A neutral Mg vacancy (12-fold site) in Mg6CuGa2 [P-62m] (27-atom cell) was studied in PBEsol, where its electronic density of states near the Fermi level (within about 0.4 eV) equals 0.377 states/eV per atom.
Within optPBE-vdW, C_N (site 2 of 6) in N6NbTiZr4 [P3m1, #156] (substituted fraction x = 1/24) (remark: doubtful: the cells may differ in a second way, such as a distortion that only some of them made, so their differences needn't come from the stated change) is found to have an electronic density of states near the Fermi level (within about 0.4 eV) of 0.371 states/eV per atom.
Within BLYP, Ga3Mg3Zr2 [Pmmm, #47] is found to have an electronic density of states near the Fermi level (within about 0.4 eV) of 0.360 states/eV per atom.
CuNb4RuW2 [R-3m, #166] was studied in r2SCAN+SOC, where its electronic density of states near the Fermi level (within about 0.4 eV) equals 0.552 states/eV per atom.
Cr_Al in beta1-AlCu3 (substituted fraction x = 1/8) was studied in r2SCAN+rVV10, where its electronic density of states near the Fermi level (within about 0.4 eV) equals 0.264 states/eV per atom, its spin polarization around the Fermi energy equals -1.00 %, its net spin magnetisation per cell equals 4.017 μB and its largest on-site spin moment equals 3.518 μB.
Within PBEsol, a neutral Rh vacancy in RhAuCu4 [F-43m] (24-atom cell) is found to have an electronic density of states near the Fermi level (within about 0.4 eV) of 0.457 states/eV per atom.
Cu8Li3Zn3 [C2/m, #12] was studied in WC, where its electronic density of states near the Fermi level (within about 0.4 eV) equals 0.277 states/eV per atom.
Lu_Sc (site 1 of 3) in S5Sc5Si [C2/m, #12] (substituted fraction x = 1/20) was studied in HSE06, where its electronic density of states near the Fermi level (within about 0.4 eV) equals 0.182 states/eV per atom.
Neutral Vac_Cu (site 1 of 3) in Cu3Ni [C2/m, #12] (supercell size: 32 atoms) was studied in r²SCAN (remark: doubtful: the average over energy may be far from the value at the Fermi level itself, and can even change the other way), where its electronic density of states near the Fermi level (within about 0.4 eV) equals 0.565 states/eV per atom.
Within SG4, Ge4Ni5PdPt [P3m1, #156] is found to have an electronic density of states near the Fermi level (within about 0.4 eV) of 0.554 states/eV per atom.
Within r²SCAN, HfTiCu3 [P4/nmm] is found to have an electronic density of states near the Fermi level (within about 0.4 eV) of 0.452 states/eV per atom.
1T-niobium disulphide was studied in LDA, where its electronic density of states near the Fermi level (within about 0.4 eV) equals 0.539 states/eV per atom.
KPrS2 [R-3m, #166] was studied in r²SCAN, where its electronic density of states near the Fermi level (within about 0.4 eV) equals 0.659 states/eV per atom, its spin polarization around the Fermi energy equals 100 % and its largest on-site spin moment equals 1.902 μB.
AuIr2Mg3Y3 [P-62m, #189] was studied in optB88-vdW, where its electronic density of states near the Fermi level (within about 0.4 eV) equals 0.625 states/eV per atom.
A neutral In vacancy (8-fold site) in Mg7In2Ga [P3m1] (40-atom cell) was studied in r²SCAN, where its electronic density of states near the Fermi level (within about 0.4 eV) equals 0.283 states/eV per atom.
Within HISS, Pd_Pt in Ga2MgPt2Zn2 [R-3m, #166] (substituted fraction x = 1/8) is found to have an electronic density of states near the Fermi level (within about 0.4 eV) of 0.200 states/eV per atom.